With r2SCAN, we obtain for the hexagonal Na3P(10-10) surface (8.5 Å film) a surface formation energy of 0.86 J/m2.
With CHGNet 0.3.0 (machine-learned potential), we obtain for the CoNi5(101) surface in P4/mmm (9.5 Å film) a surface formation energy of 1.96 J/m2.
Calculations on the MoRu6Al5(001) surface in Immm (6.3 Å film) with r2SCAN+D3(BJ) yield a surface formation energy of 2.85 J/m2.
With MS1, we obtain for the AgPbSeF(101) surface in P4/nmm (11.2 Å film) (remark: doubtful: it includes the strain energy of another functional's geometry) a surface formation energy of 0.38 J/m2.
Calculations on the (001) surface of TaNb11 in Immm (4.9 Å film) with vdW-DF2 (remark: doubtful: it includes the strain energy of another functional's geometry) yield a surface formation energy of 2.01 J/m2.
Calculations on the (11-20) surface of Y2PTe in R-3m (8.1 Å film) with LDA (remark: doubtful: it includes the strain energy of another functional's geometry) yield a surface formation energy of 1.33 J/m2.
Calculations on the Pd2Cu7(10-10) surface in P-31m (7.8 Å film) with MEAM (force field) yield a surface formation energy of 1.58 J/m2.
With PBEsol, we obtain for the alpha-Rb2Te(010) surface in Pnma (8.2 Å film) a surface formation energy of 0.24 J/m2.
Calculations on the Pt2AuGa2(100) surface in P4/mbm (3.7 Å film) with LDA (remark: doubtful: it includes the strain energy of another functional's geometry) yield a surface formation energy of 1.88 J/m2.
Calculations on the (100) surface of FrAuI2Cl in I4/mmm (4.1 Å film) with PET-MAD-S 1.6 (machine-learned potential) yield a surface formation energy of 0.19 J/m2.
Calculations on the CsSbF4(100) surface in C2 (3.8 Å film) with LDA yield a surface formation energy of 0.23 J/m2.
With PBEsol, we obtain for the IrCoAl2(110) surface in P4/mmm (8.3 Å film) a surface formation energy of 2.32 J/m2.
Calculations on the Ti2Zn5Si(100) surface in Pbam (5.5 Å film) with PBEsol yield a surface formation energy of 2.00 J/m2.
Calculations on the LaTeSe2O(101) surface in P4/nmm (7.9 Å film) with r2SCAN yield a surface formation energy of 0.62 J/m2.
With HSEsol, we obtain for the Fe2Co2PtNi(10-10) surface in P-3m1 (10.5 Å film) (remark: doubtful: it includes the strain energy of another functional's geometry) a surface formation energy of 2.27 J/m2.
With PBEsol, we obtain for the Sc2InAlN4(110) surface in P4mm (11.1 Å film) a surface formation energy of 0.98 J/m2.